Simulation summary

β-Si3N4(0001) (NH2: 6.0 nm⁻², NH: 6.0 nm⁻²), band of the antisymmetric Si-N stretch of NH bonded to two Si (one mode per cell) at the reacting site after the step N-H* + MoF6 → N-MoF5* + HF, 1.5 nm² supercell; r2SCAN+rVV10 (remark: not checked against measurements; other bonds also changed, which the equation doesn't show; the product may have lower forms; less sure, as it couples to atoms that were held); infrared intensity (per cell, field normal to the surface) 3.9 km/mol
monoclinic HfO2 in P2_1/c, No. 14, Cu–N defect pair (Cu_i–N_O), charge +1, spin 1/2, on the O site with 3 Hf at a mean 2.08 Å, about C1 symmetry, nucleus: Hf with 7 O at 2.04 to 2.23 Å and 1 Cu at 2.54 Å, 2.54 Å from the atom with the most spin; HSE (remark: hardly checked against measurements for such a metal; the isotropic part lacks core polarization); principal ¹⁷⁷Hf hyperfine value (smallest in size) -4.81 MHz; principal ¹⁷⁷Hf hyperfine value (middle in size) -5.09 MHz; principal ¹⁷⁷Hf hyperfine value (largest in size) -5.85 MHz
surface reaction MoO2Br2_ad → MoOBr2_ad + O_ad on Si-terminated Mo3Si(110) in the presence of 17.7 coadsorbed Mo per nm², 1.35 nm² surface supercell; r2SCAN+rVV10//rev-vdW-DF2 (remark: the same calculation in rev-vdW-DF2 missed its lab check on clean surfaces' barriers; it may split as it lands; the barrier may be too high, as the path starts above the reactants' lowest state); activation barrier from the adsorbed reactant 0.47 eV
indium gallium oxide (amorphous, 1 In per 5 Ga), In atom (bonded to 6 O; 3.49 Å from the defect) at an O vacancy (charge 0; the missing O was bonded to 3 Ga; nearest metals Ga at 1.5 Å, Ga at 2.0 Å, Ga at 2.1 Å, In at 3.5 Å and Ga at 3.7 Å); r²SCAN (remark: not checked against measurements; a learned potential made the glass; with the core hole its sign may differ); initial-state In 1s binding-energy shift (relative to its element's mean in the defect-free film) 0.15 eV; initial-state In 1s binding-energy shift (relative to the same atom without the defect) -0.10 eV